DFT results

the gas-phase dissociation EtC≡CEt → CH3CH2CCCH2CH2 + H (parent molecule: 3-hexyne) was studied in ωB97M-V//ωB97X-D3(BJ) (remark: not checked against measurements), where its bond strength (BDE, 0 K) equals 4.32 eV.
the reaction ReCl(g) → Re(g) + Cl(g) was studied in B2GP-PLYP-D3(BJ)//ωB97X-D3(BJ) (remark: not checked against measurements; includes a large, rough spin-orbit shift; a ground state's spin is unsure), where its bond strength (BDE, 0 K) equals 3.34 eV.
Within B2GP-PLYP-D3(BJ)//ωB97X-D3(BJ), gas-phase TiF(OH) fragmentation yielding TiF and OH (remark: not checked against measurements) is found to have a bond strength (BDE, 0 K) of 5.31 eV.
Br atom loss from gaseous GeF2Br2 to form GeF2Br was studied in CCSD(T)//ωB97X-D3(BJ) (remark: not checked against measurements), where its bond strength (BDE, 0 K) equals 3.32 eV.